DFT results

An O atom (bonded to 1 In, 1 Ga and 1 Zn; 2.96 Å from the defect) at an O vacancy holding two H (charge 0; as two H on metals; the missing O was bonded to 2 In, 1 Ga and 1 Zn; nearest metals Ga at 1.7 Å, Zn at 2.1 Å, In at 2.5 Å, In at 2.8 Å and Ga at 2.9 Å) in a-InGaZnO4 (low density, 5.53 g/cc) was studied in DFT-r2SCAN (remark: such values missed their lab check; a learned potential made the glass), where its ¹⁷O C_Q equals 5.69 MHz and its asymmetry ηQ of the quadrupole coupling tensor equals 0.29.